Computed values

| formula | space group | method | CIELAB lightness | a* coordinate in CIELAB color space | b* | chroma (C*_ab) |
|---|---|---|---|---|---|---|
| Ni5GaS | P4/mmm, no. 123 | r²SCAN | 83 | -2 | 7 | 7 |
| CmCuZnP2 | P3m1 | r²SCAN | 71 | 3 | -1 | 3 |
| TiAuZn | P-62m, no. 189 | r²SCAN | 81 | -1 | 5 | 5 |
| La5RuSn2 | Pbam, no. 55 | r²SCAN | 75 | 1 | -2 | 2 |
| YIn2Sn | I-4m2, no. 119 | r²SCAN | 88 | -2 | 1 | 2 |
| TiMnAu4 | P4/mmm | r²SCAN | 74 | 1 | -1 | 1 |
| LaMgCu2Zn2 | P-3m1, no. 164 | r²SCAN | 79 | 5 | 2 | 5 |
| Ni7GeP2 | I4/mmm | r²SCAN | 80 | 0.00 | 5 | 5 |